Relaxed structures from a DFT study of WC (P-6m2); WC-type structure, in tension along [0001]

They can include metastable forms, forms that only their symmetry keeps from distorting, and reference structures, such as a clean host or a free molecule. Many lattices were held, and may come from another functional.

The crystal (WC), relaxed in r2SCAN with its tensile strain held at 1% and its other strains free:
{"group": "P-6m2", "cell": {"a": 2.907, "c": 2.864}, "sites": [["C", "1d", "1/3", "2/3", 0.5], ["W", "1a", 0, 0, 0]]}

The crystal (WC), relaxed in r2SCAN with its tensile strain held at 2.5% and its other strains free:
{"group": "P-6m2", "cell": {"a": 2.9, "c": 2.906}, "sites": [["C", "1d", "1/3", "2/3", 0.5], ["W", "1a", 0, 0, 0]]}

The crystal (WC), relaxed in r2SCAN with its tensile strain held at 5% and its other strains free:
{"group": "P-6m2", "cell": {"a": 2.889, "c": 2.977}, "sites": [["C", "1d", "1/3", "2/3", 0.5], ["W", "1a", 0, 0, 0]]}

The crystal (WC), relaxed in r2SCAN with its tensile strain held at 7.5% and its other strains free:
{"group": "P-6m2", "cell": {"a": 2.878, "c": 3.048}, "sites": [["C", "1d", "1/3", "2/3", 0.5], ["W", "1a", 0, 0, 0]]}

The crystal (WC), relaxed in r2SCAN with its tensile strain held at 10% and its other strains free:
{"group": "P-6m2", "cell": {"a": 2.868, "c": 3.119}, "sites": [["C", "1d", "1/3", "2/3", 0.5], ["W", "1a", 0, 0, 0]]}

The crystal (WC), relaxed in r2SCAN with its tensile strain held at 12.5% and its other strains free:
{"group": "P-6m2", "cell": {"a": 2.859, "c": 3.19}, "sites": [["C", "1d", "1/3", "2/3", 0.5], ["W", "1a", 0, 0, 0]]}

The crystal (WC), relaxed in r2SCAN with its tensile strain held at 15% and its other strains free:
{"group": "P-6m2", "cell": {"a": 2.851, "c": 3.261}, "sites": [["C", "1d", "1/3", "2/3", 0.5], ["W", "1a", 0, 0, 0]]}

The crystal (WC), relaxed in r2SCAN with its tensile strain held at 17.5% and its other strains free:
{"group": "P-6m2", "cell": {"a": 2.843, "c": 3.332}, "sites": [["C", "1d", "1/3", "2/3", 0.5], ["W", "1a", 0, 0, 0]]}

The crystal (WC), relaxed in r2SCAN with its tensile strain held at 20% and its other strains free:
{"group": "P-6m2", "cell": {"a": 2.834, "c": 3.403}, "sites": [["C", "1d", "1/3", "2/3", 0.5], ["W", "1a", 0, 0, 0]]}

The crystal (WC), relaxed in r2SCAN with its tensile strain held at 22.5% and its other strains free:
{"group": "P-6m2", "cell": {"a": 2.822, "c": 3.474}, "sites": [["C", "1d", "1/3", "2/3", 0.5], ["W", "1a", 0, 0, 0]]}

The crystal (WC), relaxed in r2SCAN with its tensile strain held at 25% and its other strains free:
{"group": "P-6m2", "cell": {"a": 2.809, "c": 3.544}, "sites": [["C", "1d", "1/3", "2/3", 0.5], ["W", "1a", 0, 0, 0]]}

The crystal (WC), relaxed in r2SCAN with its tensile strain held at 30% and its other strains free:
{"group": "P-6m2", "cell": {"a": 2.786, "c": 3.686}, "sites": [["C", "1d", "1/3", "2/3", 0.5], ["W", "1a", 0, 0, 0]]}

The crystal (WC), relaxed in r2SCAN with its tensile strain held at 32.5% and its other strains free:
{"group": "P-6m2", "cell": {"a": 2.776, "c": 3.757}, "sites": [["C", "1d", "1/3", "2/3", 0.5], ["W", "1a", 0, 0, 0]]}

The crystal (WC), relaxed in r2SCAN with its tensile strain held at 35% and its other strains free:
{"group": "P-6m2", "cell": {"a": 2.762, "c": 3.828}, "sites": [["C", "1d", "1/3", "2/3", 0.5], ["W", "1a", 0, 0, 0]]}

The crystal (WC), relaxed in r2SCAN with its tensile strain held at 27.5% and its other strains free:
{"group": "P-6m2", "cell": {"a": 2.798, "c": 3.615}, "sites": [["C", "1d", "1/3", "2/3", 0.5], ["W", "1a", 0, 0, 0]]}

The crystal (WC), relaxed in PBEsol with its tensile strain held at 1% and its other strains free:
{"group": "P-6m2", "cell": {"a": 2.894, "c": 2.856}, "sites": [["C", "1d", "1/3", "2/3", 0.5], ["W", "1a", 0, 0, 0]]}

The crystal (WC), relaxed in PBEsol with its tensile strain held at 2.5% and its other strains free:
{"group": "P-6m2", "cell": {"a": 2.886, "c": 2.899}, "sites": [["C", "1d", "1/3", "2/3", 0.5], ["W", "1a", 0, 0, 0]]}

The crystal (WC), relaxed in PBEsol with its tensile strain held at 5% and its other strains free:
{"group": "P-6m2", "cell": {"a": 2.874, "c": 2.969}, "sites": [["C", "1d", "1/3", "2/3", 0.5], ["W", "1a", 0, 0, 0]]}

The crystal (WC), relaxed in PBEsol with its tensile strain held at 7.5% and its other strains free:
{"group": "P-6m2", "cell": {"a": 2.863, "c": 3.04}, "sites": [["C", "1d", "1/3", "2/3", 0.5], ["W", "1a", 0, 0, 0]]}

The crystal (WC), relaxed in PBEsol with its tensile strain held at 10% and its other strains free:
{"group": "P-6m2", "cell": {"a": 2.852, "c": 3.111}, "sites": [["C", "1d", "1/3", "2/3", 0.5], ["W", "1a", 0, 0, 0]]}

The crystal (WC), relaxed in PBEsol with its tensile strain held at 12.5% and its other strains free:
{"group": "P-6m2", "cell": {"a": 2.842, "c": 3.181}, "sites": [["C", "1d", "1/3", "2/3", 0.5], ["W", "1a", 0, 0, 0]]}

The crystal (WC), relaxed in PBEsol with its tensile strain held at 15% and its other strains free:
{"group": "P-6m2", "cell": {"a": 2.834, "c": 3.252}, "sites": [["C", "1d", "1/3", "2/3", 0.5], ["W", "1a", 0, 0, 0]]}

The crystal (WC), relaxed in PBEsol with its tensile strain held at 17.5% and its other strains free:
{"group": "P-6m2", "cell": {"a": 2.825, "c": 3.323}, "sites": [["C", "1d", "1/3", "2/3", 0.5], ["W", "1a", 0, 0, 0]]}

The crystal (WC), relaxed in PBEsol with its tensile strain held at 20% and its other strains free:
{"group": "P-6m2", "cell": {"a": 2.814, "c": 3.393}, "sites": [["C", "1d", "1/3", "2/3", 0.5], ["W", "1a", 0, 0, 0]]}

The crystal (WC), relaxed in PBEsol with its tensile strain held at 22.5% and its other strains free:
{"group": "P-6m2", "cell": {"a": 2.801, "c": 3.464}, "sites": [["C", "1d", "1/3", "2/3", 0.5], ["W", "1a", 0, 0, 0]]}

The crystal (WC), relaxed in PBEsol with its tensile strain held at 25% and its other strains free:
{"group": "P-6m2", "cell": {"a": 2.788, "c": 3.535}, "sites": [["C", "1d", "1/3", "2/3", 0.5], ["W", "1a", 0, 0, 0]]}

The crystal (WC), relaxed in PBEsol with its tensile strain held at 27.5% and its other strains free:
{"group": "P-6m2", "cell": {"a": 2.776, "c": 3.606}, "sites": [["C", "1d", "1/3", "2/3", 0.5], ["W", "1a", 0, 0, 0]]}

The crystal (WC), relaxed in PBEsol with its tensile strain held at 32.5% and its other strains free:
{"group": "P-6m2", "cell": {"a": 2.755, "c": 3.747}, "sites": [["C", "1d", "1/3", "2/3", 0.5], ["W", "1a", 0, 0, 0]]}

The crystal (WC), relaxed in PBEsol with its tensile strain held at 35% and its other strains free:
{"group": "P-6m2", "cell": {"a": 2.741, "c": 3.818}, "sites": [["C", "1d", "1/3", "2/3", 0.5], ["W", "1a", 0, 0, 0]]}

The crystal (WC), relaxed in PBEsol with its tensile strain held at 30% and its other strains free:
{"group": "P-6m2", "cell": {"a": 2.766, "c": 3.676}, "sites": [["C", "1d", "1/3", "2/3", 0.5], ["W", "1a", 0, 0, 0]]}

The crystal (WC), relaxed in RPBE with its tensile strain held at 1% and its other strains free:
{"group": "P-6m2", "cell": {"a": 2.928, "c": 2.886}, "sites": [["C", "1d", "1/3", "2/3", 0.5], ["W", "1a", 0, 0, 0]]}

The crystal (WC), relaxed in RPBE with its tensile strain held at 2.5% and its other strains free:
{"group": "P-6m2", "cell": {"a": 2.921, "c": 2.929}, "sites": [["C", "1d", "1/3", "2/3", 0.5], ["W", "1a", 0, 0, 0]]}

The crystal (WC), relaxed in RPBE with its tensile strain held at 5% and its other strains free:
{"group": "P-6m2", "cell": {"a": 2.91, "c": 3.0}, "sites": [["C", "1d", "1/3", "2/3", 0.5], ["W", "1a", 0, 0, 0]]}

The crystal (WC), relaxed in RPBE with its tensile strain held at 7.5% and its other strains free:
{"group": "P-6m2", "cell": {"a": 2.899, "c": 3.071}, "sites": [["C", "1d", "1/3", "2/3", 0.5], ["W", "1a", 0, 0, 0]]}

The crystal (WC), relaxed in RPBE with its tensile strain held at 10% and its other strains free:
{"group": "P-6m2", "cell": {"a": 2.889, "c": 3.143}, "sites": [["C", "1d", "1/3", "2/3", 0.5], ["W", "1a", 0, 0, 0]]}

The crystal (WC), relaxed in RPBE with its tensile strain held at 12.5% and its other strains free:
{"group": "P-6m2", "cell": {"a": 2.88, "c": 3.214}, "sites": [["C", "1d", "1/3", "2/3", 0.5], ["W", "1a", 0, 0, 0]]}

The crystal (WC), relaxed in RPBE with its tensile strain held at 15% and its other strains free:
{"group": "P-6m2", "cell": {"a": 2.872, "c": 3.286}, "sites": [["C", "1d", "1/3", "2/3", 0.5], ["W", "1a", 0, 0, 0]]}

The crystal (WC), relaxed in RPBE with its tensile strain held at 17.5% and its other strains free:
{"group": "P-6m2", "cell": {"a": 2.864, "c": 3.357}, "sites": [["C", "1d", "1/3", "2/3", 0.5], ["W", "1a", 0, 0, 0]]}

The crystal (WC), relaxed in RPBE with its tensile strain held at 20% and its other strains free:
{"group": "P-6m2", "cell": {"a": 2.855, "c": 3.429}, "sites": [["C", "1d", "1/3", "2/3", 0.5], ["W", "1a", 0, 0, 0]]}

The crystal (WC), relaxed in RPBE with its tensile strain held at 22.5% and its other strains free:
{"group": "P-6m2", "cell": {"a": 2.843, "c": 3.5}, "sites": [["C", "1d", "1/3", "2/3", 0.5], ["W", "1a", 0, 0, 0]]}

The crystal (WC), relaxed in RPBE with its tensile strain held at 25% and its other strains free:
{"group": "P-6m2", "cell": {"a": 2.83, "c": 3.571}, "sites": [["C", "1d", "1/3", "2/3", 0.5], ["W", "1a", 0, 0, 0]]}

The crystal (WC), relaxed in RPBE with its tensile strain held at 30% and its other strains free:
{"group": "P-6m2", "cell": {"a": 2.809, "c": 3.714}, "sites": [["C", "1d", "1/3", "2/3", 0.5], ["W", "1a", 0, 0, 0]]}

The crystal (WC), relaxed in RPBE with its tensile strain held at 32.5% and its other strains free:
{"group": "P-6m2", "cell": {"a": 2.799, "c": 3.786}, "sites": [["C", "1d", "1/3", "2/3", 0.5], ["W", "1a", 0, 0, 0]]}

The crystal (WC), relaxed in RPBE with its tensile strain held at 35% and its other strains free:
{"group": "P-6m2", "cell": {"a": 2.786, "c": 3.857}, "sites": [["C", "1d", "1/3", "2/3", 0.5], ["W", "1a", 0, 0, 0]]}

The crystal (WC), relaxed in RPBE with its tensile strain held at 27.5% and its other strains free:
{"group": "P-6m2", "cell": {"a": 2.82, "c": 3.643}, "sites": [["C", "1d", "1/3", "2/3", 0.5], ["W", "1a", 0, 0, 0]]}
